r2SCAN run on WSi2N4 (space group P-6m2) finished: E_f = -1.10 eV atom⁻¹